monoclinic Be5ZnO6 [Cm, no. 8] by PBE → shortest bond length from Be to its first coordination sphere 1.587 Å, longest Be–X distance (X = first-shell neighbor) 1.728 Å